Calculated properties

Sr8Rh5 (Pm-3m)
functional: DFT-r2SCAN
L* (CIELAB colour): 75
CIE a*: 6
color parameter b*: 7
colour coordinate C* (CIELAB): 9

Ba2MgPt2In3 (No. 8)
functional: DFT-r2SCAN
L* (CIELAB colour): 75
CIE a*: 2
color parameter b*: -1
colour coordinate C* (CIELAB): 2